DFT results

Crystal  Case  Functional  Remark  Result
non-crystalline SiO$_{2}$ with 4.1 surface OH groups per square nanometer  reaction O-H* + SiMe3(OMe) → O-SiMe3* + MeOH (SiMe3(OMe) = methoxytrimethylsilane), 1.45 nm² cell, gas at 10 Pa  transition-state theory on rev-vdW-DF2//r2SCAN+rVV10  not checked against measurements; one patch of a glass that a learned potential made; the slab has a lower form  activation energy from the local Arrhenius slope for gaseous product desorption at 250 °C 0.30 eV; log10 of the first-order rate constant for desorption of the gaseous product in s⁻¹ at 250 °C 12.8
bare tungsten(110)  reaction [C4H3N]H* + MoCl5 → [C4H3N]MoCl4* + HCl at a full inhibitor layer of pyrrole (bound by pyrrole → C4H4N* + ½ H2; 4.7 per nm²), 1.48 nm² cell, gas at 10 Pa  transition-state theory on rev-vdW-DF2//r2SCAN+rVV10  not checked against measurements; each molecule is taken to wait as the bound ion; the separated products may be too high; with estimated vibrations  activation energy from the local Arrhenius slope for gaseous product desorption at 400 °C 0.46 eV; log10 of the first-order rate constant for desorption of the gaseous product in s⁻¹ at 400 °C 12.6
bare ruthenium(0001)  reaction [C4H9S]* + AlMe3 → Me* + [C4H9S]AlMe2 (AlMe3 = trimethylaluminium) at a full inhibitor layer of butanethiol (bound by BuSH → C4H9S* + ½ H2; 5.7 per nm²), 1.57 nm² cell, gas at 10 Pa  transition-state theory on optB88-vdW//r2SCAN+rVV10  not checked against measurements; with estimated vibrations  activation energy from the local Arrhenius slope for gaseous product desorption at 250 °C 0.87 eV; log10 of the first-order rate constant for desorption of the gaseous product in s⁻¹ at 250 °C 12.0
β-Si$_{3}$N$_{4}$(0001) surface terminated with 6.0 OH nm⁻² and 6.0 NH nm⁻²  reaction O-H* + HfCp2Me2 → O-Hf(C5H5)2Me* + CH4 (HfCp2Me2 = bis(cyclopentadienyl)dimethylhafnium), 1.50 nm² cell, gas at 10 Pa  transition-state theory on rev-vdW-DF2//r2SCAN+rVV10  not checked against measurements; the slab has a lower form  activation energy from the local Arrhenius slope for gaseous product desorption at 250 °C 0.05 eV; log10 of the first-order rate constant for desorption of the gaseous product in s⁻¹ at 250 °C 12.8
non-crystalline Al$_{2}$O$_{3}$ with 7.2 surface OH groups per square nanometer  reaction OH* + imidazole → N2C3H3* + H2O, 1.11 nm² cell, gas at 10 Pa  transition-state theory on r2SCAN+rVV10  not checked against measurements; one patch of a glass that a learned potential made; other bonds change too; the slab has a lower form  activation energy from the local Arrhenius slope for gaseous product desorption at 250 °C 0.95 eV; log10(ν$_{des}$ / s⁻¹) of the gaseous product at 250 °C 16.4; log10 of the first-order rate constant for desorption of the gaseous product in s⁻¹ at 250 °C 7.3
non-crystalline HfO$_{2}$ with 6.7 surface OH groups per square nanometer  reaction OH* + BuNH2 → C4H10N* + H2O (BuNH2 = butylamine), 1.19 nm² cell, gas at 10 Pa  transition-state theory on r2SCAN+rVV10  not checked against measurements; one patch of a glass that a learned potential made  activation energy from the local Arrhenius slope for gaseous product desorption at 250 °C 0.85 eV; log10(ν$_{des}$ / s⁻¹) of the gaseous product at 250 °C 16.8; log10 of the first-order rate constant for desorption of the gaseous product in s⁻¹ at 250 °C 8.6
bare Cu(111)  reaction C4H9S* + H2O → BuSH + OH* at a full inhibitor layer of butanethiol (bound by BuSH → C4H9S* + ½ H2; 6.1 per nm²), 1.48 nm² cell, gas at 10 Pa  transition-state theory on optB88-vdW//r2SCAN+rVV10  r2SCAN+rVV10 missed its lab check on layers' densities and losses  activation energy from the local Arrhenius slope for gaseous product desorption at 250 °C 0.86 eV; log10 of the first-order rate constant for desorption of the gaseous product in s⁻¹ at 250 °C 10.7
bare molybdenum(110)  reaction C6H6N* + H2 → aniline + H* at a full inhibitor layer of aniline (bound by aniline → C6H6N* + ½ H2; 2.6 per nm²), 1.54 nm² cell, gas at 10 Pa  transition-state theory on optB88-vdW//r2SCAN+rVV10  r2SCAN+rVV10 missed its lab check on layers' densities and losses  activation energy from the local Arrhenius slope for gaseous product desorption at 250 °C 2.06 eV; log10 of the first-order rate constant for desorption of the gaseous product in s⁻¹ at 250 °C -0.2
non-crystalline Ta$_{2}$O$_{5}$ with 4.7 surface OH groups per square nanometer  reaction O-H* + HfCpCl3 → O-Hf(C5H5)Cl2* + HCl (HfCpCl3 = trichloro(cyclopentadienyl)hafnium), 1.27 nm² cell, gas at 10 Pa  transition-state theory on optB88-vdW//r2SCAN+rVV10  not checked against measurements; one patch of a glass that a learned potential made; other bonds change too; the slab has a lower form; with estimated vibrations  activation energy from the local Arrhenius slope for gaseous product desorption at 250 °C 0.56 eV; log10 of the first-order rate constant for desorption of the gaseous product in s⁻¹ at 250 °C 10.7
hydroxylated m-ZrO$_{2}$($\bar{1}$11) surface (4.5 bridging OH/nm²)  reaction OH* + BuSH → SBu* + H2O (BuSH = butanethiol), 1.33 nm² cell, gas at 10 Pa  transition-state theory on r2SCAN+rVV10  not checked against measurements  activation energy from the local Arrhenius slope for gaseous product desorption at 250 °C 1.06 eV; log10(ν$_{des}$ / s⁻¹) of the gaseous product at 250 °C 16.4; log10 of the first-order rate constant for desorption of the gaseous product in s⁻¹ at 250 °C 6.2
non-crystalline TiO$_{2}$ with 4.1 surface OH groups per square nanometer  reaction OH* + BuSH → SBu* + H2O (BuSH = butanethiol), 1.46 nm² cell, gas at 10 Pa  transition-state theory on r2SCAN+rVV10  not checked against measurements; one patch of a glass that a learned potential made  activation energy from the local Arrhenius slope for gaseous product desorption at 250 °C 0.71 eV; log10(ν$_{des}$ / s⁻¹) of the gaseous product at 250 °C 16.8; log10 of the first-order rate constant for desorption of the gaseous product in s⁻¹ at 250 °C 10.0